orthorhombic Au1 In1 Sr4 in Pnma / DFT-r2SCAN / electrons per atom (filled shells, Au 5d) 9.9 / band centre from the Fermi level (filled shells, Au 5d) -4.60 eV / electrons per atom (filled shells, In 5s) 1.7 / band centre from the Fermi level (filled shells, In 5s) -4.99 eV / electrons per atom (filled shells, In 5p) 3.3 / band centre from the Fermi level (filled shells, In 5p) -0.92 eV
monoclinic Co1 Cu4 Ge2 S7 in C2 / DFT-r2SCAN / electrons per atom (filled shells, Ge 4p) 2.2 / electrons per atom (filled shells, S 3p) 4.7 / band centre from the valence band top (filled shells, S 3p) -4.45 eV
tetragonal In4 Ir1 Rh1 in P4/mmm / DFT-r2SCAN / electrons per atom (filled shells, Rh 4d) 8.5 / band centre from the Fermi level (filled shells, Rh 4d) -2.83 eV / electrons per atom (filled shells, Ir 5d) 8.2 / band centre from the Fermi level (filled shells, Ir 5d) -3.08 eV / electrons per atom (filled shells, In 5s) 1.0 / band centre from the Fermi level (filled shells, In 5s) -6.63 eV
CsHB2P2O9 in P21/c / DFT-r2SCAN / electrons per atom (filled shells, Cs 5p) 6.0 / band centre from the valence band top (filled shells, Cs 5p) -5.48 eV / electrons per atom (filled shells, H 1s) 0.4 / band centre from the valence band top (filled shells, H 1s) -7.83 eV / electrons per atom (filled shells, B 2p) 1.1 / band centre from the valence band top (filled shells, B 2p) -6.24 eV
monoclinic Eu1 O6 Sb1 Sr2 in P2₁/c / DFT-r2SCAN / electrons per atom (filled shells, Sb 5p) 1.1 / band centre from the valence band top (filled shells, Sb 5p) -4.56 eV / electrons per atom (filled shells, O 2p) 5.1 / band centre from the valence band top (filled shells, O 2p) -2.27 eV
K2Al2Si3O10 in Fdd2 / DFT-r2SCAN / electrons per atom (filled shells, K 3p) 6.0 / band centre from the valence band top (filled shells, K 3p) -11.32 eV / electrons per atom (filled shells, Al 3p) 0.7 / band centre from the valence band top (filled shells, Al 3p) -3.33 eV / electrons per atom (filled shells, Si 3p) 0.9 / band centre from the valence band top (filled shells, Si 3p) -4.01 eV
orthorhombic As1 Ca1 Pd1 in Pnma / DFT-r2SCAN / electrons per atom (filled shells, Pd 4d) 9.4 / band centre from the Fermi level (filled shells, Pd 4d) -3.03 eV / electrons per atom (filled shells, As 4s) 1.7 / band centre from the Fermi level (filled shells, As 4s) -11.20 eV / electrons per atom (filled shells, As 4p) 4.2 / band centre from the Fermi level (filled shells, As 4p) -3.06 eV
triclinic C₁₂H₂₂O₄ in P1̄ / r2SCAN+rVV10 / electrons per atom (filled shells, C 2p) 2.8 / band centre from the valence band top (filled shells, C 2p) -4.60 eV / electrons per atom (filled shells, H 1s) 0.7 / band centre from the valence band top (filled shells, H 1s) -4.53 eV / electrons per atom (filled shells, O 2p) 4.4 / band centre from the valence band top (filled shells, O 2p) -3.29 eV
La2RhAgZn4 in Amm2 / DFT-r2SCAN / electrons per atom (filled shells, Ag 4d) 9.7 / band centre from the Fermi level (filled shells, Ag 4d) -5.64 eV / electrons per atom (filled shells, Zn 3d) 10 / band centre from the Fermi level (filled shells, Zn 3d) -7.29 eV
hexagonal B1 Ba3 O3 P1 in P6₃/mmc / DFT-r2SCAN / electrons per atom (filled shells, Ba 5p) 5.9 / band centre from the valence band top (filled shells, Ba 5p) -12.97 eV / electrons per atom (filled shells, B 2p) 1.0 / band centre from the valence band top (filled shells, B 2p) -5.81 eV / electrons per atom (filled shells, P 3p) 4.9 / band centre from the valence band top (filled shells, P 3p) -0.67 eV
hexagonal Ag3 Ba1 Pd2 in P6/mmm / DFT-r2SCAN / electrons per atom (filled shells, Ba 5p) 6.0 / band centre from the Fermi level (filled shells, Ba 5p) -13.54 eV / electrons per atom (filled shells, Pd 4d) 9.6 / band centre from the Fermi level (filled shells, Pd 4d) -2.16 eV / electrons per atom (filled shells, Ag 4d) 9.9 / band centre from the Fermi level (filled shells, Ag 4d) -4.75 eV
monoclinic C₁₇H₁₆N₂O₅ in Cc / r2SCAN+rVV10 / electrons per atom (filled shells, C 2p) 2.8 / band centre from the valence band top (filled shells, C 2p) -5.44 eV / electrons per atom (filled shells, H 1s) 0.7 / band centre from the valence band top (filled shells, H 1s) -6.12 eV / electrons per atom (filled shells, O 2p) 4.4 / band centre from the valence band top (filled shells, O 2p) -4.67 eV
ThRe4Si2 in Pnnm / DFT-r2SCAN / electrons per atom (filled shells, Si 3p) 2.8 / band centre from the Fermi level (filled shells, Si 3p) -3.91 eV
monoclinic Cl6 Li1 Tl2 U1 in P2₁/c / r2SCAN+U / electrons per atom (filled shells, Cl 3p) 5.5 / band centre from the valence band top (filled shells, Cl 3p) -4.11 eV
rhombohedral Al2 Mn2 V3 in R3̄m / DFT-r2SCAN / electrons per atom (filled shells, V 3d) 4.0 / band centre from the Fermi level (filled shells, V 3d) -1.47 eV / electrons per atom (filled shells, Mn 3d) 5.8 / band centre from the Fermi level (filled shells, Mn 3d) -2.40 eV / electrons per atom (filled shells, Al 3p) 2.6 / band centre from the Fermi level (filled shells, Al 3p) -3.05 eV
monoclinic Ca5 Cu1 O6 in C2/m / r2SCAN+U / electrons per atom (filled shells, Cu 3d) 9.3 / band centre from the valence band top (filled shells, Cu 3d) -3.40 eV / electrons per atom (filled shells, O 2p) 5.4 / band centre from the valence band top (filled shells, O 2p) -1.45 eV
rhombohedral Ag3 F8 Li3 Zn1 in R3̄m / DFT-r2SCAN / electrons per atom (filled shells, Ag 4d) 9.9 / band centre from the valence band top (filled shells, Ag 4d) -1.03 eV / electrons per atom (filled shells, Zn 3d) 10 / band centre from the valence band top (filled shells, Zn 3d) -3.61 eV / electrons per atom (filled shells, F 2p) 5.8 / band centre from the valence band top (filled shells, F 2p) -3.18 eV
monoclinic Cl6 Co1 In1 Tl1 in C2 / r2SCAN+U+rVV10 / electrons per atom (filled shells, Tl 6s) 2.0 / band centre from the valence band top (filled shells, Tl 6s) -2.78 eV / electrons per atom (filled shells, Tl 6p) 0.7 / electrons per atom (filled shells, Co 3d) 7.2 / band centre from the valence band top (filled shells, Co 3d) -3.14 eV / electrons per atom (filled shells, In 5s) 0.8
tetragonal Am1 O4 Rb2 in I4/mmm / DFT-r2SCAN / electrons per atom (filled shells, O 2p) 4.7 / band centre from the valence band top (filled shells, O 2p) -2.63 eV
monoclinic C₉H₁₁FN₂O₅ in P2₁ / r2SCAN+rVV10 / electrons per atom (filled shells, N 2p) 3.3 / band centre from the valence band top (filled shells, N 2p) -5.56 eV / electrons per atom (filled shells, F 2p) 5.3 / band centre from the valence band top (filled shells, F 2p) -4.96 eV
AgGa2VO6 in C2/c / DFT-r2SCAN / electrons per atom (filled shells, V 3d) 2.9 / band centre from the valence band top (filled shells, V 3d) -4.23 eV / electrons per atom (filled shells, O 2p) 4.9 / band centre from the valence band top (filled shells, O 2p) -3.04 eV
tetragonal Ir1 Ti2 V1 in P4₂/mmc / DFT-r2SCAN / electrons per atom (filled shells, Ti 3d) 3.0 / band centre from the Fermi level (filled shells, Ti 3d) -1.66 eV / electrons per atom (filled shells, V 3d) 3.9 / band centre from the Fermi level (filled shells, V 3d) -1.48 eV / electrons per atom (filled shells, Ir 5d) 7.9 / band centre from the Fermi level (filled shells, Ir 5d) -3.42 eV
CuInGa in F-43m / DFT-r2SCAN / electrons per atom (filled shells, Cu 3d) 9.7 / band centre from the Fermi level (filled shells, Cu 3d) -3.73 eV / electrons per atom (filled shells, In 5s) 1.1 / band centre from the Fermi level (filled shells, In 5s) -5.79 eV / electrons per atom (filled shells, In 5p) 2.0 / band centre from the Fermi level (filled shells, In 5p) -3.77 eV
La2NiRhSi4 in Amm2 / DFT-r2SCAN / electrons per atom (filled shells, La 5d) 2.3 / band centre from the Fermi level (filled shells, La 5d) -2.73 eV / electrons per atom (filled shells, La 4f) 0.2 / band centre from the Fermi level (filled shells, La 4f) -2.13 eV / electrons per atom (filled shells, Ni 3d) 8.8 / band centre from the Fermi level (filled shells, Ni 3d) -2.40 eV
cubic Mn1 O6 Pb2 W1 in Fm3̄m / r2SCAN+U / electrons per atom (filled shells, Pb 6s) 1.9 / band centre from the valence band top (filled shells, Pb 6s) -7.36 eV / electrons per atom (filled shells, Pb 6p) 0.8 / band centre from the valence band top (filled shells, Pb 6p) -4.55 eV / electrons per atom (filled shells, Mn 3d) 5.2 / band centre from the valence band top (filled shells, Mn 3d) -2.10 eV
monoclinic Ce1 Hf1 Li2 Se4 in P2/m / DFT-r2SCAN / electrons per atom (filled shells, Ce 5d) 2.0 / electrons per atom (filled shells, Ce 4f) 1.2 / band centre from the Fermi level (filled shells, Ce 4f) -0.79 eV / electrons per atom (filled shells, Hf 5d) 2.7 / electrons per atom (filled shells, Se 4p) 4.7 / band centre from the Fermi level (filled shells, Se 4p) -4.12 eV
monoclinic Mn1 O6 Te1 Y1 in C2/c / r2SCAN+U / electrons per atom (filled shells, Y 4d) 1.0 / band centre from the valence band top (filled shells, Y 4d) -4.12 eV / electrons per atom (filled shells, Mn 3d) 4.9 / band centre from the valence band top (filled shells, Mn 3d) -3.78 eV / electrons per atom (filled shells, Te 5s) 0.7 / band centre from the valence band top (filled shells, Te 5s) -10.27 eV
C14H12IN3O6 in P-1 / r2SCAN+rVV10 / electrons per atom (filled shells, N 2p) 2.6 / band centre from the valence band top (filled shells, N 2p) -7.63 eV / electrons per atom (filled shells, I 5p) 4.9 / band centre from the valence band top (filled shells, I 5p) -2.25 eV
monoclinic H8 N2 S5 in P2₁/c / r2SCAN+rVV10 / electrons per atom (filled shells, N 2p) 4.2 / band centre from the valence band top (filled shells, N 2p) -9.14 eV / electrons per atom (filled shells, H 1s) 0.5 / band centre from the valence band top (filled shells, H 1s) -9.16 eV / electrons per atom (filled shells, S 3p) 4.2 / band centre from the valence band top (filled shells, S 3p) -3.06 eV
monoclinic Hf1 Se4 U1 in C2/m / r2SCAN+rVV10 / electrons per atom (filled shells, U 6d) 2.4 / electrons per atom (filled shells, U 5f) 2.9 / band centre from the Fermi level (filled shells, U 5f) -1.16 eV / electrons per atom (filled shells, Hf 5d) 2.6 / electrons per atom (filled shells, Se 4p) 4.4 / band centre from the Fermi level (filled shells, Se 4p) -3.10 eV
tetragonal La2 O5 Pt2 in P4₂/m / DFT-r2SCAN / electrons per atom (filled shells, La 5d) 1.2 / band centre from the valence band top (filled shells, La 5d) -3.63 eV / electrons per atom (filled shells, La 4f) 0.2 / band centre from the valence band top (filled shells, La 4f) -2.45 eV / electrons per atom (filled shells, Pt 5d) 8.3 / band centre from the valence band top (filled shells, Pt 5d) -2.40 eV
triclinic C₁₀H₉NO₆ in P1̄ / r2SCAN+rVV10 / electrons per atom (filled shells, N 2p) 2.0 / band centre from the valence band top (filled shells, N 2p) -7.08 eV